DFT (PBE) gives fluorite-type PtSn2 a density ρ of 10.21 g/cm³, an average distance from each atom to its closest neighbor of 2.837 Å, a unit-cell edge length a of 6.553 Å and an average distance from the Sn site to its 4 nearest neighbors of 2.837 Å. When it is measured, a = 6.43 Å (fluorite type (C1), 298 K).

DFT (PBE) gives Ni3Sn2Sb2 (space group C2/m) (+3% uniaxial strain along [001]) a near-Fermi-level density of states (DOS, window half-width ≈ 0.2 eV) of 0.404 states/eV per atom.

DFT-LDA gives trigonal ScGaN2 (space group P3m1) a density ρ of 4.754 g/cm³, an average distance from each atom to its closest neighbor of 1.967 Å, a unit-cell edge length a of 3.332 Å, a length of lattice vector c of 5.185 Å and an average distance from the Sc site to its 4 nearest neighbors of 2.043 Å.

DFT (PBE) predicts that a sheet of HfSeTe (+1.2% biaxial strain in its plane) (remark: doubtful: the k-mesh, or the interpolation on it, may be too coarse) has a lowest optical-branch frequency at the BZ center (negative for an imaginary mode) of -130.6 1/cm.

DFT-LDA predicts that lithium niobite (LiNbO2) (uniaxial [0001] strain of -3.6%) has an average electron effective mass of 1.49 m_e.

r2SCAN meta-GGA gives rhombohedral Si2GeSn (space group R3m) (uniaxial [1-100] strain of +1.6%) (remark: doubtful: differences from other cells or methods may come from unequal k-meshes, smearings or other settings; without LO-TO splitting) a highest-frequency Γ mode without LO–TO splitting of 387 1/cm.

DFT-LDA predicts that B2 CoFe (space group Pm-3m) (at 3 GPa) has a near-Fermi-level density of states (DOS, window half-width ≈ 0.2 eV) of 0.938 states/eV per atom, a ⟨vF⟩ of 3.108 10⁵ m/s, an electron spin polarization in an energy window around EF of -65.62 % and a max. atomic spin moment ms of 2.515 μ_B. Experiment gives CoFe (CuZn type, Pm-3m) at ambient pressure an ordered moment of 3 μB (for Fe, ordered state).

TPSS gives orthorhombic ZnSiN2 (space group Pna21) (+1% biaxial strain in the (001) plane) an average electron effective mass of 0.34 m_e.